Computed values

When Be2Si2As3P in Pm is calculated with rSCAN (remark: doubtful: it includes the strain energy of another functional's geometry), the mixing energy relative to BeSiP2 and BeSiAs2 in the R3m structure is 17.41 meV/atom.